Calculated properties

## amorphous SiO₂ surface at a coverage of 4.1 OH per nm², Si atom (in a molecule with no bond to the surface; bonded to N and 3 C) of intact adsorbed SiMe3(NEt2), adsorbate coverage of 0.69 per nm²
HSE06 ΔSCF on r2SCAN+rVV10 geometries results
remark: not checked against measurements; one small patch, and a learned potential made the glass; the surface is metastable, as it has a lower form; at best metastable, as a reacted form is lower
core-level Si 2p3/2 binding-energy shift (relative to Si bonded to N and 3 C in gaseous SiMe3(NEt2)): 0.30 eV

## Ru(0001), with a quarter layer of O in hcp hollows (2×2), Si atom (bonded to 3 H, and to 3 Ru of the surface) of intact adsorbed SiH3, coverage 0.99 per nm²
RPBE ΔSCF on r2SCAN+rVV10 geometries results
remark: not checked against measurements; at best metastable, as a reacted form is lower
Si 2p3/2 CLS relative to Si coordinated to 4 H in an isolated SiH₄ molecule, with the pre-adsorption surface work function added: -2.61 eV